Simulation summary

compound	space group	system	functional	remark	result
(0001) face of AlN with three quarters of its outermost aluminum atoms bound to OH and the remainder to H₂O	-	surface O atom (bonded to H and Al; accepting an H bond from O, donating an H bond to Cl; 0.1 Å below the adsorbate-free surface's top heavy atom) beside reacted HfCl4 (split into Cl3Hf (on O) and Cl (with no bond to the surface)), coverage 1.00 per nm²	r²SCAN ΔSCF on r²SCAN+rVV10 geometries	its lab check passed, but had no case like this; the slab has an unscreened polarization field; the surface is metastable, as it has a lower form; the slab's own field lowers the top's lines by roughly 0.55 eV against the substrate's; other products may be lower	BE(O 1s) relative to E_vac of the surface prior to adsorption (single-line experimental calibration) 535.91 eV
oxidative addition reaction RhCl(CO) + CH₄ → RhH(CH₃)Cl(CO) in the gas phase	-	-	PBE0-D3(BJ)//ωB97X-D3(BJ)	the same calculation in ωB97M-V missed its lab check on activation energies	activation enthalpy at 298 K relative to the separated reactants on the triplet surface 112.7 kJ mol⁻¹
Al₃Pd₂	#164	0.2 at.% excess Al	PBEsol + transition-state theory with r²SCAN vibrations	the same calculation in r2SCAN missed its lab check on diffusion in compounds; a lower path may exist	activation energy for net-transport (non-tracer) diffusion of Pd in the basal plane at 300 °C 2.91 eV; lg(D_⊥c/(cm²/s)) of Pd, net-transport non-tracer diffusivity, T = 100 °C -35.4; lg(D_⊥c/(cm²/s)) of Pd, net-transport non-tracer diffusivity, T = 300 °C -23.3; lg(D_⊥c/(cm²/s)) of Pd, net-transport non-tracer diffusivity, T = 400 °C -19.5
metal-insulator-metal stack of monoclinic (010) HfO₂ with (001) TiN electrodes	-	N atom (bonded to 5 Ti at 2.09 to 2.15 Å and 1 La at 2.84 Å; bonded to the added La; in the electrode's outer plane) at La on Hf's site (2.8 Å into the monoclinic HfO2(010) from the electrode's outer plane) in a stack	r²SCAN ΔSCF	atoms' shifts narrowly missed their lab check; one small model of the interface; the stack has a lower, rebuilt form	N 1s BE (vs. E_F, calibrated to one measured line) 396.79 eV; N 1s binding energy shift with respect to the average peak position within the electrode without the defect -0.25 eV
ZrO₂, polar orthorhombic phase (Pca21)	-	(111) film at 0% biaxial strain	r²SCAN+rVV10	-	average AIM (Bader) charge of Zr 2.69 e; average AIM (Bader) charge of O -1.35 e
amorphous In-Ga-Zn oxide (In:Ga:Zn = 2:3:1)	-	O atom (bonded to 2 In and 2 Ga; 2.96 Å from the defect) at an O vacancy holding two H (charge +2; as one H on metal and a hydroxyl; the missing O was bonded to 2 In, 1 Ga and 1 Zn; nearest metals Ga at 1.8 Å, In at 2.2 Å, Zn at 2.5 Å, In at 2.5 Å and In at 3.6 Å)	HSE06 on r²SCAN geometries	such values missed their lab check; a learned potential made the glass	¹⁷O C_Q 4.05 MHz
pristine In–O bond near the a-Al₂O₃/bixbyite In₂O₃(001) interface	-	0.6 Å into the bixbyite In2O3 from interface 2, total charge 0, reaction: In-O + H2O → In-OH + H-O	r2SCAN	one path at one site in one model; not checked against measurements	activation energy for the reverse reaction, E_a,r 0.27 eV
amorphous In-Ga oxide (In:Ga = 3:1)	-	O atom (neighbours Ga at 1.84 Å (which has 4 O), In at 2.17 Å (5 O), In at 2.25 Å (5 O), In at 2.42 Å (5 O); 3.09 Å from the defect) at an O vacancy (charge +1; the missing O was bonded to 4 In; nearest metals In at 2.0 Å, In at 2.2 Å, In at 2.3 Å, In at 3.0 Å and Ga at 3.2 Å)	HSE06 on r²SCAN geometries	a learned potential made the glass; it may ionize in a larger cell; this form is never the stable one in HSE06	s contribution to the local spin moment in the PAW sphere 0.010 electrons; p spin population ρ_p inside the atom's PAW sphere 0.048 electrons